Task: estimate the r2SCAN+DMFT at 600 K with a fixed double counting result for Heusler Co2TaSn (double counting: fixed, bands: r2scan, kelvin: 600) (remark: with mostly assumed scattering).
Answer: κ_el (DMFT, PM phase, T = 600 K) 13.6 W m⁻¹ K⁻¹

Task: estimate the r2SCAN+DMFT at 600 K with a fixed double counting result for MgCo in Fd-3m (double counting: fixed, bands: r2scan, kelvin: 600) (remark: with mostly assumed scattering).
Answer: κ_el (DMFT, PM phase, T = 600 K) 13.5 W m⁻¹ K⁻¹

Q: What does r2SCAN+DMFT at 600 K give for SnVO2 in R-3m (remark: with mostly assumed scattering)?
A: The κ_el (DMFT, PM phase, T = 600 K) is 54.9 W m⁻¹ K⁻¹.

Task: estimate the r2SCAN+DMFT at 600 K with a fixed double counting result for ThMnFe3P12 in R-3 (double counting: fixed, bands: r2scan, kelvin: 600) (remark: with mostly assumed scattering).
Answer: κ_el (DMFT, PM phase, T = 600 K) 2.0 W m⁻¹ K⁻¹